Computed values

At the r²SCAN with spin-orbit coupling level, Hg$_2$GeSiAs$_4$ in I$\bar{4}$ shows a band gap calculated with r2SCAN including spin-orbit coupling of 0.00 eV.